DFT results

formula	space group	functional	bulk modulus B [GPa]
Y(HSeO3)(SeO3)·2H2O	P212121	r²SCAN+rVV10	39
Ca3Rh7Ga2	R-3m, No. 166	DFT-r2SCAN	140
Zr4InAlC2	P-6m2, No. 187	DFT-r2SCAN	129
Hf4AuC3	P63/mmc, No. 194	DFT-r2SCAN	194
Sc2InN	Cmcm, No. 63	DFT-r2SCAN	107
Al(OH)2I·2H2O	C2/c, No. 15	r²SCAN+rVV10	24
Sr2GaBiSb	Pmmn, No. 59	r²SCAN+rVV10	33
NbRh5	Cmmm	DFT-r2SCAN	270
Sc3Si	Pnma	DFT-r2SCAN	76
Sr2VS4	P21/m, No. 11	r²SCAN+rVV10	39
HoPt	Pnma, No. 62	DFT-r2SCAN	116
C20H16N4O16Pr2	P-1, No. 2	r²SCAN+rVV10	39
C8H4N2O2	P21/c, No. 14	r²SCAN+rVV10	17
CaLaMgZn	P4mm, No. 99	DFT-r2SCAN	33
MnUO4	Imma, No. 74	r²SCAN+U	91
Y5Ir2Au	I4/mcm, No. 140	DFT-r2SCAN	76
Ba5Nb2O9(O2)	C2/c	DFT-r2SCAN	83
NbSe3	P21/m, No. 11	r²SCAN+rVV10	54
Ba2ZrSeS3	Immm, No. 71	r²SCAN+rVV10	59
Au3Ge4	C2/m, No. 12	DFT-r2SCAN	92
TiTaAl	P63/mmc, No. 194	DFT-r2SCAN	156
LaMn2Ir3	P6/mmm	DFT-r2SCAN	169
Ta3V8Pt	R3m, No. 160	DFT-r2SCAN	211
Cs3PuO4(OH)2·3H2O	C2/c, No. 15	DFT-r2SCAN	26
TiVCu	P4/nmm, No. 129	DFT-r2SCAN	127
CsMnI3	P63/mmc	r²SCAN+U+rVV10	16
SrCaAs2O7	P-1, No. 2	DFT-r2SCAN	66
Zr3TaAl2C2	P3m1, No. 156	DFT-r2SCAN	147
Y3Ga8	C2/m, No. 12	DFT-r2SCAN	81
Ni2MnTi3(PO4)6	R3	r²SCAN+U	134
Ba2HfTe4	P21/m	r²SCAN+rVV10	25
C12H10O2	P-1, No. 2	r²SCAN+rVV10	14